Calculated properties

We ran r²SCAN on an O atom (bonded to 2 Ga and 1 Zn at 1.84 to 2.02 Å) in amorphous gallium zinc oxide with an atomic Ga:Zn ratio of 1:1 (defect-free, quenched sample 1) (remark: such values missed their lab check; a learned potential made the glass) and found that its quadrupole coupling C_Q of ¹⁷O is 4.64 MHz and its field-gradient asymmetry η is 0.43. We ran r²SCAN on an O atom (bonded to 1 In and 2 Ga; 3.58 Å from the defect) at an O vacancy (charge +2; the missing O was bonded to 2 Ga and 2 Zn; nearest metals Ga at 2.1 Å, Zn at 2.2 Å, Zn at 2.3 Å, Ga at 2.3 Å and In at 3.4 Å) in amorphous InGaZnO₄ generated with a cooling rate of 3 K/ps (remark: such values missed their lab check; a learned potential made the glass) and found that its quadrupole coupling C_Q of ¹⁷O is 5.22 MHz and its field-gradient asymmetry η is 0.56.